First-principles data

CuGdBaTe₃ (Cmcm, orthorhombic) | GGA-PBE | density 6.38 g/cm³ | energy above competing phases -51 meV/atom | cohesive energy 4.00 eV/atom
GaLi₅S₄ (P2₁/m, monoclinic) | r²SCAN | density 2.30 g/cm³ | energy above competing phases 15 meV/atom | cohesive energy 3.62 eV/atom
VInBr₃ (Cmcm, orthorhombic) | r2SCAN+rVV10 | density 4.72 g/cm³ | cohesive energy 3.44 eV/atom
Fe₄O₃Br₆ (R3m, rhombohedral) | GGA-PBE | density 2.42 g/cm³ | energy above competing phases 62 meV/atom | cohesive energy 3.60 eV/atom
RbGaSb2 (Cc) | r2SCAN+rVV10 | density 4.74 g/cm³ | cohesive energy 2.78 eV/atom
ReUB₃ (P6₃/mmc, hexagonal) | r²SCAN | density 13.38 g/cm³ | energy above competing phases -40 meV/atom | cohesive energy 6.89 eV/atom | states at Fermi level 0.48 per eV per atom
AuLiS (Fddd, orthorhombic) | GGA-PBE | density 6.71 g/cm³ | energy above competing phases -3 meV/atom | cohesive energy 3.31 eV/atom
PdCo₃F₁₂ (C2/c, monoclinic) | r2SCAN+U | density 4.39 g/cm³ | energy above competing phases 23 meV/atom
CrTeBr (Pmmn, orthorhombic) | r2SCAN+rVV10 | density 5.44 g/cm³ | energy above competing phases 27 meV/atom | cohesive energy 3.29 eV/atom | states at Fermi level 0.17 per eV per atom
OsRuTe₄ (P2/m, monoclinic) | r²SCAN | density 9.58 g/cm³ | energy above competing phases 0 meV/atom | cohesive energy 4.18 eV/atom
GaBeAsTe (P1, triclinic) | r²SCAN | density 5.15 g/cm³ | energy above competing phases 21 meV/atom | cohesive energy 3.38 eV/atom
Th₃Bi₂O₇Se₂ (P-3m1, trigonal) | r²SCAN | density 9.03 g/cm³ | energy above competing phases 23 meV/atom | cohesive energy 6.32 eV/atom
Cd₃LiKO₄ (Cm, monoclinic) | r²SCAN | density 5.49 g/cm³ | energy above competing phases 1 meV/atom | cohesive energy 3.28 eV/atom
Sn₃InIr (P3₁21, trigonal) | GGA-PBE | density 9.24 g/cm³ | cohesive energy 4.00 eV/atom | states at Fermi level 0.38 per eV per atom
VTiCoS₄ (Cm, monoclinic) | r²SCAN | density 4.14 g/cm³ | energy above competing phases 8 meV/atom | cohesive energy 4.89 eV/atom
C₃H₇O₃Br (P1, triclinic), non-spin-polarized | r2SCAN+D4 | density 1.83 g/cm³
MgKAs (P4/nmm, tetragonal) | r2SCAN+rVV10 | density 2.91 g/cm³ | energy above competing phases -125 meV/atom | cohesive energy 2.79 eV/atom
Mn₅Sb₂O₁₂ (R-3, rhombohedral) | r²SCAN | density 5.65 g/cm³ | energy above competing phases 32 meV/atom | cohesive energy 4.78 eV/atom
VRuO₅ (P4/n, tetragonal) | r2SCAN+U | density 4.70 g/cm³ | energy above competing phases 45 meV/atom
KSbO₂ (C2/c, monoclinic) | GGA-PBE | density 3.97 g/cm³ | energy above competing phases -30 meV/atom | cohesive energy 3.96 eV/atom
SnScLi (P6₃/mmc, hexagonal) | GGA-PBE | density 4.66 g/cm³ | energy above competing phases -29 meV/atom | cohesive energy 3.55 eV/atom | states at Fermi level 0.36 per eV per atom
KLaP2S6 (Pc) | r²SCAN | density 2.95 g/cm³ | energy above competing phases 28 meV/atom | cohesive energy 4.10 eV/atom
Al₃Hf₂Ge₃ (P-4m2, tetragonal) | r²SCAN | density 8.02 g/cm³ | energy above competing phases 77 meV/atom | states at Fermi level 0.40 per eV per atom
Ti3Rh3Ga2Si (P-62m) | r²SCAN | density 7.76 g/cm³ | cohesive energy 5.34 eV/atom | states at Fermi level 0.84 per eV per atom
Mo2OsB2 (P4/mbm) | GGA-PBE | density 11.94 g/cm³ | energy above competing phases 155 meV/atom | cohesive energy 6.96 eV/atom | states at Fermi level 0.52 per eV per atom
LaCo2Sb2 (P4/nmm) | GGA-PBE | density 8.26 g/cm³ | energy above competing phases 41 meV/atom | cohesive energy 4.46 eV/atom | states at Fermi level 0.68 per eV per atom
CaO₂ (P6₃/mmc, hexagonal) | r²SCAN | density 2.81 g/cm³ | cohesive energy 4.60 eV/atom [experiment: CaO2 (I4/mmm): density 3.23 g/cm³]
Cr₂FeO₇ (C2, monoclinic) | r2SCAN+U | density 3.30 g/cm³
TlScThF8 (Amm2) | r2SCAN+rVV10 | density 6.12 g/cm³ | energy above competing phases 64 meV/atom | cohesive energy 5.74 eV/atom
LiTcO4 (P2/c) | r²SCAN | density 4.25 g/cm³ | energy above competing phases 88 meV/atom | cohesive energy 4.90 eV/atom
Co₂Ni₄K₃Te₆ (Immm, orthorhombic) | r²SCAN | density 5.63 g/cm³ | energy above competing phases 61 meV/atom | cohesive energy 3.38 eV/atom | states at Fermi level 0.51 per eV per atom
Cr₂GaSe₄ (Fd-3m, cubic) | GGA-PBE | density 5.27 g/cm³ | energy above competing phases 24 meV/atom | cohesive energy 3.57 eV/atom | states at Fermi level 0.30 per eV per atom